- fluorinated MgO(111), with 13.1 bridging F per nm², surface Mg atom (bonded to 3 F and 2 O, and to O of the adsorbate; 0.6 Å below the adsorbate-free surface's top heavy atom; one of 3 alike) beside adsorbed atomic O, coverage 1.09 per nm²: HSE06 ΔSCF on r2SCAN+rVV10 geometries (remark: its lab check passed, but had no case like this; a bond of the surface opens) Mg 2p3/2 chemical shift referenced to the substrate's own Mg 2p3/2 line 1.07 eV